DFT results

At the r2SCAN level, MgAl₃Si₆ [No. 51] shows a R(58.4 nm) from TDDFT of 3.9 %, a R(30.4 nm) from TDDFT of 0.13 %, a TDDFT absorption depth at 58.4 nm of 128.5 nm and a TDDFT absorption depth at 30.4 nm of 318.9 nm.